{"compound": "SiH4 adsorbed on Si-terminated NbSi2(10-12) precovered with 3.9 N(CH3)2 per nm²", "system": "1.53 nm² cell", "method": "rev-vdW-DF2", "remark": "this method missed its lab check on clean surfaces; the layer rearranges into a higher form than its reference, and a lower one may exist; it may split as it lands", "E_ads (negative if bound) [eV]": -0.30}
{"compound": "Si(100)-(2×1)-H with singly H-terminated dimer atoms", "system": "reaction Si-H* + VOCl3 → Si-VOCl2* + HCl (ligand exchange on a hydrogen-ended surface), 1.18 nm² slab cell", "method": "transition-state theory on r2SCAN+rVV10", "remark": "not checked against measurements", "log10 of the rate coefficient in s⁻¹ for crossing the barrier out of the adsorbed state at 300 °C": 1.2, "log10 of the rate coefficient in s⁻¹ for crossing the barrier out of the adsorbed state at 400 °C": 2.9}
{"compound": "Al2O3 on GaN(0001)", "system": "O atom (bonded to 3 Al at 1.74 to 1.83 Å; 3.4 Å from the defect's centre; 1.4 Å into the amorphous Al2O3 from the interface at the N face (000-1) of GaN) at an N dangling bond (backed by three Ga) with O in place of the N (charge 0; 1.2 Å into the GaN from the interface at the N face (000-1) of GaN) in a stack", "method": "PBEsol ΔSCF on HSE06 geometries", "remark": "atoms' shifts narrowly missed their lab check; one small model of the interface; the glass has partly ordered", "O 1s chemical shift relative to the same atom in the absence of the defect [eV]": -0.08, "O 1s chemical shift due to initial-state effects, relative to the same atom in the defect-free system [eV]": -0.13, "contribution of final-state screening to the oxygen 1s XPS shift compared with the same atom without the defect [eV]": 0.05}
{"compound": "substitutional N on the O site in amorphous Ga-Zn-O (Ga:Zn = 1:1)", "system": "O site originally coordinated by two Ga (1.85, 1.89 Å) and two Zn (2.12, 2.25 Å), Fermi level at the CBM, relative to ½N₂ and ½O₂", "method": "HSE", "remark": "a learned potential made the glass; not checked against measurements, and a related check on crystals missed; a single hole may be bound too weakly; one site in one model", "E_form, charge state 0 [eV]": 4.73}
{"compound": "amorphous Y₂Si₂O₇ network", "system": "one Ne atom, at one cell's bottleneck, in a ring of 2 Y, 2 Si and 4 O atoms, centred 1.53 Å from the nearest atom of the undisturbed glass, closest contact Ne to O 2.32 Å", "method": "r2SCAN+rVV10", "remark": "a learned potential made the glass; bonds of the glass change", "length of the activated jump [Å]": 2.3, "max. net displacement of a matrix atom in the diffusion jump [Å]": 1.4, "hopping barrier for that one jump from its shallower minimum, using coarser settings [eV]": 0.36, "ΔE‡ for that one hop from the deeper to the shallower site (coarser settings) [eV]": 1.00}
{"compound": "a-InGaZnO (In:Ga:Zn = 4:1:1)", "system": "H atom (neighbours In at 1.94 Å (which has 5 O), In at 2.01 Å (5 O); nearest O at 2.73 and 2.77 Å) at an O vacancy holding one H (charge +1; as H on metal; the missing O was bonded to 4 In; nearest metals In at 2.1 Å, In at 2.3 Å, In at 2.5 Å, In at 2.6 Å and Ga at 3.3 Å)", "method": "LAK on r2SCAN geometries", "remark": "such values missed their lab check, which had only other elements; a learned potential made the glass", "²H quadrupole coupling constant C_Q [MHz]": -0.028, "EFG asymmetry parameter η": 0.67}
{"compound": "amorphous La₂O₃ with one added Sb atom", "system": "q = +1, EF = Eg/2 above the VBM, average of the lowest-energy sites of all cells", "method": "PBEsol on r2SCAN geometries", "remark": "not checked against measurements; a learned potential made the glass; the glass settled further in some cells; this method may prefer other sites", "insertion energy relative to bulk Sb [eV]": 0.02, "insertion energy relative to an isolated Sb atom [eV]": -3.08}
{"compound": "an extra Li atom in amorphous WSi2", "system": "relaxed from the largest voids, mean over sites", "method": "r²SCAN", "remark": "a learned potential made the glass", "Li Bader charge at the local minimum [e]": 0.84, "QTAIM atomic volume of Li at the equilibrium position [Å3]": 2.9, "magnetic moment of Li at its equilibrium site [μ_B]": 0, "first-neighbour distance of the Li atom at its local energy minimum [Å]": 2.40}